Calculated properties

Formula  Symmetry  System  Theory  Remark  Result
diamond cubic Si  Fd-3m  B on Si's site next to interstitial Mn, charge +1, spin 5/2, about C3v symmetry, nucleus: Si with 4 Si at 2.35 to 2.36 Å, 4.84 Å from the atom with the most spin, mean of 3 alike  DD-PBE0 on HSE06 geometries  -  Voronoi spin population of the atom 0.028 electrons
4H-SiC  P63mc  Ti on Si's site next to a vacancy of C, 4H polytype, charge +1, spin 1/2, on the hexagonal site of C and the quasi-cubic site of Si, about Cs symmetry, nucleus: C with 4 Si at 1.88 to 1.90 Å, 5.74 Å from the atom with the most spin  r2SCAN on HSE06 geometries  -  Voronoi spin population of the atom 0.013 electrons
β-Si3N4  P63/m  Si on N's site next to interstitial H, charge +1, spin 1/2, on the N site with 3 Si at a mean 1.74 Å, about Cs symmetry, nucleus: Si with 3 N at 1.72 to 1.75 Å and 1 Si at 2.19 Å, 2.19 Å from the atom with the most spin, mean of 2 alike  HSE06  this charge is never the stable one  Voronoi spin population of the atom 0.032 electrons; PAW-sphere s spin population of the atom 0.003 electrons; site-projected net spin of p character (PAW sphere) 0.009 electrons; d-projected spin magnetization within the atom's PAW sphere 0.004 electrons
baddeleyite-type HfO2  -  Mo in an interstitial position, charge +1, spin 1/2, about C1 symmetry, nucleus: Hf with 7 O at 2.04 to 2.26 Å, 4.93 Å from the atom with the most spin  PBEsol on HSE06 geometries  -  Voronoi spin population of the atom 0.007 electrons